Within r2SCAN+rVV10, Cd$_3$Mg$_3$S$_2$Se$_4$ (P3m1) is found to have an electron effective mass of 0.18 m_0.

ordered WS$_{1.5}$Se$_{0.5}$ (Cm) ((100) biaxial strain, ε$_∥$ = +2.4%, ε$_⊥$ = 0) was studied in rev-vdW-DF2 (remark: doubtful), where its electron effective mass equals 0.46 m_0.

Within MGGAC, Al$_2$SSe$_2$ (I4$_1$md) (-2.4% uniaxial deformation along [110]) is found to have an electron effective mass of 0.44 m_0.

Within SCAN+rVV10, InSH (Pm) (+2% uniaxial strain along [001], other dimensions held) is found to have an electron effective mass of 0.31 m_0.

Within HSE06, scheelite GdAsO$_4$ (with the lattice vectors of GdTaO$_4$) is found to have an electron effective mass of 0.42 m_0.

Ga8AsP3Sb4 (C2) was studied in r2SCAN, where its electron effective mass equals 0.07 m_0.

Within LDA, Ge2SnCl7F (Cm) is found to have an electron effective mass of 0.73 m_0.

GaB$_2$N$_2$P (P3m1) was studied in r2SCAN, where its electron effective mass equals 0.33 m_0.